Computed values

- HgNb2Cl6 (space group No. 12): r2SCAN+D3(BJ)+SOC cell volume per atom 23.7 Å³ per atom
- Y2InScN4 (space group No. 12): DFT-r2SCAN cell volume per atom 13.4 Å³ per atom
- BiPdCe (space group No. 194): DFT-PBEsol lowest optical phonon frequency at Γ (imaginary shown as negative) -76.30 cm-1
- Ge3C (space group R-3m), +1.6% biaxial strain in the (0001) plane: MACE-MPA-0 (machine-learned potential) elastic strain energy 3.148 meV/atom, mean in-plane normal stress in the tension-positive convention 1.854 GPa
- Ta2Si (space group No. 140), +1.5% (001) biaxial strain: PET-OMAD-S (machine-learned potential) cell volume per atom 16.1 Å³ per atom
- Na2RbSbSeS3 (space group No. 8): DFT-r2SCAN lowest optical phonon frequency at Γ (imaginary shown as negative) 55.39 cm-1, average ε∞ 3.782, directionally averaged long-wavelength refractive index 1.945
- Au3AsTe4 (space group No. 121): PET-OMat-S (machine-learned potential) single-crystal elastic constant C44 14.82 GPa, ν (Hill average) 0.389, vL (polycrystal) 2.896 km s⁻¹, transverse elastic wave velocity in the polycrystal 1.234 km s⁻¹, Debye characteristic temperature from elastic data 131.3 K
- FeVF6 (space group No. 148), -2% (0001) biaxial strain: PBEsol+DMFT largest local d moment surviving at long times in the paramagnet 4.860 Bohr magnetons, maximum instantaneous local moment of a d shell 4.873 Bohr magnetons
- ZnTi2Cl4 (space group No. 12), under 2 GPa: DFT (LDA) (remark: without LO-TO splitting) highest Γ-point phonon frequency 420 cm-1
- Zn3CuIr2 (space group No. 65): DFT-HSE06 cell volume per atom 13.4 Å³ per atom
- L12 Pd3Cr: HSEsol (remark: not the ground state; without LO-TO splitting) highest Γ-point phonon frequency 214 cm-1
- β′-MoO3, -2% (001) biaxial strain: DFT-PBEsol elastic strain energy 3.407 meV/atom, mean in-plane normal stress in the tension-positive convention -2.185 GPa
- Sb2S2Se (space group No. 166), under 3 GPa: DFT (LDA) cell volume per atom 22.4 Å³ per atom
- Ta3Ti (space group No. 12): SevenNet-l3i5 (machine-learned potential) cell volume per atom 17.9 Å³ per atom
- InLiSSe (space group No. 24), uniaxially strained by +3% along [100]: HISS theoretical minimum direct band gap 3.300 eV
- CdMgK2As2 (space group No. 115): PET-OMAD-S (machine-learned potential) lowest optical phonon frequency at Γ (imaginary shown as negative) 84.18 cm-1, average κL at 300 K 2.032 W/m·K, lattice contribution to the thermal conductivity normal to the c axis at 300 K 2.623 W/m·K, κph ∥ c at 300 K 0.850 W/m·K, isotropic average of the lattice thermal conductivity tensor at 300 K in the absence of isotopic disorder 2.049 W/m·K
- HfSeH2 (space group No. 166), biaxially strained by -3% in the (0001) plane, cell otherwise fixed: r2SCAN+D3(BJ) theoretical minimum direct band gap 1.147 eV
- YPd6Si (space group P4/mmm): DFT-PBEsol lowest optical phonon frequency at Γ (imaginary shown as negative) 46.44 cm-1
- In2GaScS6 (space group No. 6), keeping the ScGaBi2S6 lattice: DFT-r2SCAN static εr 11.3
- SiBr2Cl (space group No. 12), under 0.5 GPa: MACE-MPA-0+D3(BJ) (machine-learned potential) (remark: without LO-TO splitting) highest Γ-point phonon frequency 598 cm-1
- Al2MgB2O7 (space group No. 155): N12 heat of formation -2.77 eV atom⁻¹
- NbSnS2Se2 (space group P-3m1): DFT (LDA) N(E) within ~0.2 eV of EF 0.345 states/eV per atom
- Ni4PdCo (space group No. 156), uniaxial ε_[11-20] = +2.4%, ε⊥ = 0: DFT-HSE06 (remark: doubtful: the cell isn't fully relaxed) net magnetization 1.01 μB per atom
- GaV2C MAX phase, uniaxially strained by +2.4% along [11-20]: DFT-PBEsol theoretical energy gap 0.00 eV